With DFT (PBEsol), we obtain for Mo5N15Ti11 (space group P4mm, no. 99) a formation energy per atom of -1.47 eV/atom. With r2SCAN+U, we obtain for Cr2NiO8Si2 (space group P2_1/c, no. 14) a formation energy per atom of -2.49 eV/atom. Calculations on AgCu2Te4V (space group P-42m, no. 111) with r2SCAN+rVV10 yield a formation energy per atom of -0.24 eV/atom. With r2SCAN+rVV10, we obtain for O7Pr2Sc2Sr (space group Cmc2_1, no. 36) a formation energy per atom of -3.70 eV/atom. Calculations on Al6Bi2C12Hf3NaZr6 (space group R-3m, no. 166) with DFT (r2SCAN) yield a formation energy per atom of -0.70 eV/atom. With DFT (r2SCAN), we obtain for AlCuN4Si2 (space group I-4, no. 82) a formation energy per atom of -1.07 eV/atom. With DFT (r2SCAN), we obtain for Ga2O11Zn8 (space group P-3m1, no. 164) a formation energy per atom of -1.63 eV/atom. With DFT (r2SCAN), we obtain for HgSrTe2 (space group Pnnm, no. 58) a formation energy per atom of -1.08 eV/atom. Calculations on BLa24O48V7 (space group Pm, no. 6) with r2SCAN+U yield a formation energy per atom of -3.46 eV/atom. With DFT (r2SCAN), we obtain for As6HfMg4Ru6 (space group Im-3m, no. 229) a formation energy per atom of -0.39 eV/atom. Calculations on Sc2Si2Zr (space group P4/mbm, no. 127) with DFT (r2SCAN) yield a formation energy per atom of -0.75 eV/atom. With r2SCAN+D4, we obtain for KLa7Pt2Rh2Te6 (space group P-3m1, no. 164) a formation energy per atom of -1.51 eV/atom.